First-principles data

Formula & Case & Method & Remark & Core-level Hf 4f7/2 binding-energy shift (relative to Hf bonded to 4 Br in gaseous HfBr4) [eV] \\
\hline
surface-hydroxylated m-HfO2(-111) (2.3 OH_t and 2.3 OH_br per nm²) & Hf atom (in Br3Hf; bonded to 3 Br, and to 3 O of the surface) of the adsorbed product of the step O-H* + HfBr4 → O-HfBr3* + HBr, surface coverage 0.76 nm⁻² & PBEsol ΔSCF on r²SCAN+rVV10 geometries & not checked against measurements; the product may have lower forms; less sure for a transition metal in a compound & -2.06 \\